DFT results

We ran r2SCAN meta-GGA on Ca$_{2}$MnNi$_{4}$As$_{3}$ (P-4m2) and found that its enthalpy of formation is -0.65 eV atom⁻¹. We ran r²SCAN+rVV10 on Y3Te4 (Pbam) and found that its spectral extent of optical hyperbolicity is 0.29 eV and its average interband ε₂ between 800 and 2500 nm is 4.0. When TmMnGe (Pnma) is calculated with r2SCAN meta-GGA, the free-carrier plasma energy without interband screening is 1.51 eV, the energy of the lowest-lying plasmon is 15.79 eV, the solar absorptance of an opaque sample is 52 %, the visible light transmittance of a 10 nm film is 28 % and the average interband ε₂ between 800 and 2500 nm is 24. We ran r2SCAN meta-GGA on Ba2ScVO6 (Fm-3m) and found that its elastic stiffness constant C$_{11}$ is 290 GPa, its elastic stiffness constant C$_{12}$ is 102 GPa and its elastic stiffness constant C$_{44}$ is 110 GPa. When CsHgVCl6 (C2) is calculated with r²SCAN+U+rVV10 shifted to the HSE06 gap, the direct optical absorption onset E$_{onset}$ at 1 μm⁻¹ is 3.09 eV, the calculated absorption onset relative to the band gap is 0.12 eV, the direct optical absorption onset E$_{onset}$ at 10 μm⁻¹ is 4.19 eV, the coefficient of direct absorption for 589 nm light is 0.00 per μm and the theoretical maximum power conversion efficiency of a 0.5 μm thick solar cell from direct absorption is 1.8 %. We ran HSE06 hybrid DFT on LuPuO$_{4}$ (P4/mmm) and found that its calculated band gap is 1.33 eV. We ran r2SCAN meta-GGA on Ca$_{11}$Mn$_{2}$N$_{10}$ (Cm) and found that its V/N is 17.6 Å^3/atom. When Sr2CuAg2 (C2/m) is calculated with r2SCAN meta-GGA, the absorption cross section per particle volume (C$_{abs}$/V) for a small sphere immersed in water, 400 to 700 nm is 35 μm²/μm³ and the absorption cross section per particle volume (C$_{abs}$/V) for a small sphere immersed in water, 700 to 1350 nm is 6.9 μm²/μm³. When Ca$_{2}$AgAu$_{3}$Ge$_{4}$ (P-4m2) is calculated with r2SCAN meta-GGA, the density of states at the Fermi level with spin-orbit coupling is 0.34 per eV per atom. When Y$_{5}$SbTe$_{5}$ (C2/m) is calculated with r²SCAN+rVV10, the absorption cross section per particle volume (C$_{abs}$/V) for a small sphere immersed in water, 400 to 700 nm is 7.5 μm²/μm³ and the absorption cross section per particle volume (C$_{abs}$/V) for a small sphere immersed in water, 700 to 1350 nm is 15 μm²/μm³. When Eu(BF$_{4}$)$_{2}$ (C2/m) is calculated with r2SCAN meta-GGA, the electron effective mass for density of states calculations is 0.61 m₀, the effective conduction band density of states (300 K) is 1.2e+19 per cm³, the E(next same-spin CB) − E(lowest CB) is 0.92 eV, the spin splitting between the conduction band edges is 0.60 eV and the energy offset ΔE to the next same-spin valence band is 0.00 eV. When Cs$_{2}$KRh(CN)$_{6}$ (P2$_{1}$/c) is calculated with r2SCAN meta-GGA, the ⟨V$_{Bader}$⟩(Cs) is 40.3 Å^3, the ⟨V$_{Bader}$⟩(K) is 21.0 Å^3, the ⟨V$_{Bader}$⟩(Rh) is 12.7 Å^3, the ⟨V$_{Bader}$⟩(C) is 11.5 Å^3 and the ⟨V$_{Bader}$⟩(N) is 24.7 Å^3. We ran r2SCAN meta-GGA on La$_{2}$Pd$_{4}$AuZn$_{3}$ (P-4m2) and found that its interband part of Im ε(ω) at a photon energy of 0.5 eV is 61, its interband part of Im ε(ω) at a photon energy of 0.75 eV is 63, its interband part of Im ε(ω) at a photon energy of 1 eV is 45, its interband part of Im ε(ω) at a photon energy of 1.25 eV is 26, its interband part of Im ε(ω) at a photon energy of 1.5 eV is 19 and its interband part of Im ε(ω) at a photon energy of 2 eV is 11. We ran r²SCAN+rVV10 on Ca2PbGeCl8 (P2/m) and found that its energy separation between the two highest valence bands is 0.35 eV. When Fe5B2P (I4/mcm) is calculated with r2SCAN meta-GGA, the absorption cross section per particle volume (C$_{abs}$/V) for a small sphere immersed in water, 400 to 700 nm is 17 μm²/μm³ and the absorption cross section per particle volume (C$_{abs}$/V) for a small sphere immersed in water, 700 to 1350 nm is 5.5 μm²/μm³. When Ba$_{2}$CoF$_{6}$ (I4/mmm) is calculated with r²SCAN+U, the T$_{N}$ is 57 K, the MFA critical temperature T$_{c}$ is 139 K, the Curie-Weiss temperature θ$_{CW}$ is -142 K, the magnon energy bandwidth is 24 meV and the spin-wave velocity along the fastest direction is 11 km/s.